Simulation summary

magnesium indium tin oxide (MgIn2SnO6) (R3, #146) | MACE-MPA-0 (machine-learned potential) | bulk modulus: 144 GPa
Ba2Ru2AsP (Imma, #74) | PBEsol | bulk modulus: 34 GPa
silver aluminum ditelluride (AgAlTe2) (P-4m2, #115) | PBEsol | bulk modulus: 50 GPa
Nb4Mo2Si3Ge (Amm2) | PET-OMat-S (machine-learned potential) | bulk modulus: 194 GPa
Mg2CdHgSeTe3 (Pm, #6) | PET-MAD-S 1.6 (machine-learned potential) | bulk modulus: 39 GPa
BaCuZn2 intermetallic (R3m, #160) | PET-OMat-S (machine-learned potential) | bulk modulus: 40 GPa
Ag7Cu2 intermetallic (C2/m, #12) | r2SCAN | bulk modulus: 111 GPa
ruthenium cobalt aluminum silicide (RuCo4Al2Si3) (Amm2, #38) | PET-OMat-S (machine-learned potential) | bulk modulus: 204 GPa
K2ScSbTe4 (P2/m) | r2SCAN | bulk modulus: 31 GPa
Au4LiPd2 intermetallic (Immm, #71) | PBEsol | bulk modulus: 152 GPa
TiCu5 intermetallic (F-43m, #216) | r2SCAN | bulk modulus: 158 GPa
CdHg2SeTe2 (Imm2) | MACE-MPA-0 (machine-learned potential) | bulk modulus: 35 GPa
HfPdCuIn intermetallic (F-43m, #216) | PET-OMAD-S (machine-learned potential) | bulk modulus: 138 GPa
elemental sulfur (S) (C2/c, #15) | r²SCAN+D3(BJ) | bulk modulus: 15 GPa; vs measured: S (orthorhombic, Fddd): bulk modulus = 7.7 GPa
cobalt phosphosulphide (CoPS) (P2_1/c, #14) | PBEsol | bulk modulus: 174 GPa
MgPt3Ga3 intermetallic (R-3, #148) | PET-OMAD-S (machine-learned potential) | bulk modulus: 140 GPa
scandium aluminum indium nitride (Sc2AlIn3N6) (P31m, #157) | PBEsol | bulk modulus: 149 GPa
cesium vanadium nitride (CsVN2) (Fd-3m, #227) | vdW-DF-cx | bulk modulus: 112 GPa
copper indium antimonide (Cu2In2Sb) (C2/m, #12) | PET-MAD-S 1.6 (machine-learned potential) | bulk modulus: 64 GPa
La4In3 intermetallic (R-3, #148) | PBEsol | bulk modulus: 49 GPa
AlIn2Si3C3N3 (P31m, #157) | MACE-MPA-0+D3(BJ) (machine-learned potential) | bulk modulus: 180 GPa
Cu3AgSn2S4Se2 (P1, #1) | PET-OMAD-S (machine-learned potential) | bulk modulus: 66 GPa
dicalcium nitride hydride (Ca2NH) (Fd-3m, #227) | r2SCAN | bulk modulus: 59 GPa
LaNi2Zn5 intermetallic (Immm, #71) | PBEsol | bulk modulus: 90 GPa
NbWGe2Si2 (C2/m, #12) | SevenNet-l3i5 (machine-learned potential) | bulk modulus: 182 GPa
PdAg5Sn2 (P3m1) | PBEsol | bulk modulus: 96 GPa
Zr2V3Ir (R-3m) | r2SCAN | bulk modulus: 187 GPa
cadmium mercury zinc selenide (CdHgZn2Se4) (Pm, #6) | PBEsol | bulk modulus: 56 GPa
Gd2Pd4Si3Ge (Amm2, #38) | PBEsol | bulk modulus: 136 GPa
CsRbMgCrH6 (P3m1) | HSE06 | bulk modulus: 20 GPa
Ca4ZnAl (P4/mmm) | PBEsol | bulk modulus: 27 GPa
ScZnIn (P-62m) | SevenNet-l3i5 (machine-learned potential) | bulk modulus: 66 GPa